tetragonal Mg2SnZn2Te5 in I-4m2, No. 119 | r2SCAN | hole mass (harmonic mean over directions) 0.904 m_e
alpha-CaF2 | TASK | hole mass (harmonic mean over directions) 2.135 m_e
C6H9N5Pd in P-1 | TASK (remark: doubtful) | hole mass (harmonic mean over directions) 4.095 m_e
orthorhombic Lu2ScNbO7 in Cmcm, No. 63 | r2SCAN | hole mass (harmonic mean over directions) 3.042 m_e
thortveitite-type In2Si2O7, uniaxial strain ∥ [001]: +1.6%, transverse dimensions constant | r2SCAN (remark: doubtful) | hole mass (harmonic mean over directions) 2.342 m_e
CaAgAsS4 in C2 | r2SCAN (remark: doubtful) | hole mass (harmonic mean over directions) 1.907 m_e
triclinic C22H32S4 in P-1, No. 2 | r2SCAN+D3(BJ) | hole mass (harmonic mean over directions) 2.025 m_e | shear modulus (Hill average) 3.70 GPa | Young's modulus (Hill average) 10.08 GPa | Poisson's ratio (Hill average) 0.360
rhombohedral HgZn2S2Se in R3m, No. 160 | r2SCAN | hole mass (harmonic mean over directions) 0.252 m_e
rhombohedral SnSi5 in R32, No. 155 | GLLB-SC | hole mass (harmonic mean over directions) 0.254 m_e
hexagonal TlHF2 in P6_3/mmc, No. 194 | PBEsol | hole mass (harmonic mean over directions) 2.850 m_e | shear modulus (Hill average) 3.34 GPa | Young's modulus (Hill average) 9.58 GPa | elastic constant C11 27.80 GPa | elastic constant C12 20.06 GPa
B8 BaO, at p = 8 GPa | TASK (remark: doubtful) | hole mass (harmonic mean over directions) 1.058 m_e
orthorhombic Na2PdS2 in Cmc2_1, No. 36 | r2SCAN | hole mass (harmonic mean over directions) 1.702 m_e
Sr2Ta2O7 in Cmc21 | r2SCAN (remark: doubtful) | hole mass (harmonic mean over directions) 1.907 m_e
Sr2Sc2O5 in P4/mmm, -2% uniaxial strain along [100] | PBEsol (remark: doubtful) | hole mass (harmonic mean over directions) 1.135 m_e
tetragonal CO2 in P4_2/mnm, No. 136, at p = 1 GPa | TASK (remark: doubtful) | hole mass (harmonic mean over directions) 2.869 m_e
orthorhombic Mg5BeNiO8 in Immm, No. 71 | r2SCAN+rVV10 | hole mass (harmonic mean over directions) 2.647 m_e